Simulation summary

Compound	Symmetry	Method	Remark	Mixing enthalpy with respect to Pm-3m OsAl and Pm-3m NiAl [meV per atom]
Al2OsNi	P4/mmm, #123	vdW-DF-C09	doubtful: the cell and its end members may not have kept one structure	-46.72